{"compound": "PdAu14In", "space_group": "Amm2", "system": "neutral H interstitial, 32-atom cell", "method": "mBEEF", "electronic density of states near the Fermi level (within about 0.4 eV) [states/eV per atom]": 0.284}
{"compound": "trigonal Ta₃WCr₈", "space_group": "P3m1, trigonal", "system": "manganese substituting for chromium (site 2 of 4), 1 out of 24", "method": "optB88-vdW", "electronic density of states near the Fermi level (within about 0.4 eV) [states/eV per atom]": 1.154}
{"compound": "tetragonal SrGa₆", "space_group": "P4/mmm, tetragonal", "method": "DFT-LDA", "electronic density of states near the Fermi level (within about 0.4 eV) [states/eV per atom]": 0.306}
{"compound": "rhombohedral Mg₃RhZn₈", "space_group": "R3m, rhombohedral", "method": "r²SCAN", "remark": "doubtful", "electronic density of states near the Fermi level (within about 0.4 eV) [states/eV per atom]": 0.213}
{"compound": "trigonal Ta₂VMoC₂", "space_group": "P3m1, trigonal", "system": "manganese substituting for vanadium, 1 out of 4", "method": "r2SCAN+rVV10", "remark": "doubtful: the average over energy may be far from the value at the Fermi level itself, and can even change the other way", "electronic density of states near the Fermi level (within about 0.4 eV) [states/eV per atom]": 0.447}
{"compound": "rhombohedral Pu₂Zn₃Ga", "space_group": "R-3m, rhombohedral", "method": "r²SCAN", "electronic density of states near the Fermi level (within about 0.4 eV) [states/eV per atom]": 1.154, "spin polarization P close to the Fermi level [%]": 62.22, "maximum local spin moment [μ_B]": 5.172, "excess enthalpy over a mechanical mixture of Fd-3m PuZn₂ and Fd-3m PuGa₂ [meV/atom]": -22.12}
{"compound": "hexagonal Pt₃Ni", "space_group": "P-6m2, hexagonal", "method": "GGA-PBEsol", "electronic density of states near the Fermi level (within about 0.4 eV) [states/eV per atom]": 1.560, "spin polarization P close to the Fermi level [%]": -37.14, "maximum local spin moment [μ_B]": 0.877}
{"compound": "tetragonal SrCu₄Sn₂", "space_group": "I4/mcm, tetragonal", "system": "barium substituting for strontium, 1 out of 4", "method": "DFT-LDA", "electronic density of states near the Fermi level (within about 0.4 eV) [states/eV per atom]": 0.305}
{"compound": "Fe4CoNi3B4", "space_group": "Amm2", "system": "neutral Ni-on-Fe antisite (next to 4 B, 1 Co, 3 Fe and 7 Ni), 36-atom cell", "method": "r²SCAN", "electronic density of states near the Fermi level (within about 0.4 eV) [states/eV per atom]": 0.592, "spin polarization P close to the Fermi level [%]": -48.47, "total magnetization of the cell [μ_B]": 32.27, "maximum local spin moment [μ_B]": 2.509}
{"compound": "orthorhombic CaNiSi₂", "space_group": "Cmcm, orthorhombic", "method": "HSE", "electronic density of states near the Fermi level (within about 0.4 eV) [states/eV per atom]": 0.254}
{"compound": "monoclinic La₆GeTe₅", "space_group": "C2/m, monoclinic", "method": "r²SCAN", "electronic density of states near the Fermi level (within about 0.4 eV) [states/eV per atom]": 0.549}
{"compound": "hexagonal YNi₂Al₃", "space_group": "P6/mmm, hexagonal", "system": "silicon substituting for aluminum (site 1 of 2), 1 out of 18", "method": "r²SCAN", "electronic density of states near the Fermi level (within about 0.4 eV) [states/eV per atom]": 0.432}
{"compound": "MgCd2Ga", "space_group": "Cmcm", "method": "HSE", "electronic density of states near the Fermi level (within about 0.4 eV) [states/eV per atom]": 0.258}
{"compound": "NdOs4P12", "space_group": "Im-3", "method": "GGA-PBEsol", "electronic density of states near the Fermi level (within about 0.4 eV) [states/eV per atom]": 0.689, "spin polarization P close to the Fermi level [%]": 37.93, "maximum local spin moment [μ_B]": 3.151}
{"compound": "tetragonal Rh₃NiZn₄", "space_group": "P4/mmm, tetragonal", "system": "gallium substituting for zinc (14-fold site), dopant: Ga, 12.5%", "method": "HISS", "electronic density of states near the Fermi level (within about 0.4 eV) [states/eV per atom]": 0.286}
{"compound": "Ti2Au", "space_group": "I4/mmm", "method": "HISS", "electronic density of states near the Fermi level (within about 0.4 eV) [states/eV per atom]": 0.364}